r²SCAN gives K$_2$AgMgBr$_5$ [Cmc2$_1$] a r2SCAN gap without the coupling of 3.43 eV. r²SCAN gives Mg$_2$CdS$_3$ [Fdd2] a r2SCAN gap without the coupling of 3.08 eV. r²SCAN predicts that CaGe(PO$_4$)$_2$ [C2/m] has a r2SCAN gap without the coupling of 5.08 eV. r²SCAN predicts that Rb$_2$Cd$_2$O$_3$ [P2$_1$/c] has a r2SCAN gap without the coupling of 1.09 eV. r²SCAN predicts that Ag$_2$BO$_2$F [Cmcm] has a r2SCAN gap without the coupling of 1.57 eV. r²SCAN predicts that LaVN$_3$ [P1] has a r2SCAN gap without the coupling of 1.47 eV. r²SCAN predicts that Ca5In2P6 [Pbam] has a r2SCAN gap without the coupling of 0.79 eV. r²SCAN predicts that Cs$_3$In$_5$Ga$_4$ [I$\bar{4}$m2] has a r2SCAN gap without the coupling of 0.31 eV. r²SCAN gives ordered Na$_{0.5}$Li$_{0.5}$BNH$_5$ [P$\bar{1}$] a r2SCAN gap without the coupling of 4.60 eV. r²SCAN predicts that ordered Cs$_2$Mg$_{0.5}$Cd$_{0.5}$Pb [C2/m] has a r2SCAN gap without the coupling of 0.46 eV. r²SCAN predicts that C$_{26}$H$_{18}$N$_6$O$_{12}$ [P$\bar{1}$] has a r2SCAN gap without the coupling of 2.14 eV. r²SCAN gives RuSe$_2$ [Pnnm] a r2SCAN gap without the coupling of 0.82 eV. As measured, RuSe2 (Pa-3) has an optical gap of 1.0 eV (300 K, direct). r²SCAN gives alpha-KHF2 [I4/mcm] a r2SCAN gap without the coupling of 7.99 eV. r²SCAN predicts that NaRa4Bi3O12 [Im-3m] has a r2SCAN gap without the coupling of 0.98 eV. r²SCAN predicts that CuSe$_3$Br [Pmna] has a r2SCAN gap without the coupling of 1.20 eV. In experiments on CuSe3Br (phase not stated), the optical gap is 2.0 eV (single crystal, 298 K, approximate value, spectral reflectance). r²SCAN predicts that C$_2$H$_6$OS [P2$_1$/c] has a r2SCAN gap without the coupling of 4.60 eV. r²SCAN gives Cs$_2$Pb$_2$S$_3$ [P2$_1$/c] a r2SCAN gap without the coupling of 1.36 eV. r²SCAN gives Ag$_8$SnSe$_6$ [Pmn2$_1$] a r2SCAN gap without the coupling of 0.37 eV. In the lab, it shows an optical gap of 0.83 eV (β', 295 K, absorption edge). r²SCAN gives ordered Rb$_{1.5}$Li$_{0.5}$Se [Ibam] a r2SCAN gap without the coupling of 2.27 eV. r²SCAN gives RbSc(SeO$_4$)$_2$ [P$\bar{3}$] a r2SCAN gap without the coupling of 4.85 eV. r²SCAN gives Al$_3$H$_7$S [P3m1] a r2SCAN gap without the coupling of 4.22 eV. r²SCAN gives Rb2Ba3Cu2Sb2S10 [C2/m] a r2SCAN gap without the coupling of 1.52 eV. r²SCAN predicts that YGeF$_7$ [P2$_1$/c] has a r2SCAN gap without the coupling of 7.24 eV. r²SCAN predicts that Ra$_3$Y$_4$O$_9$ [R32] has a r2SCAN gap without the coupling of 3.58 eV.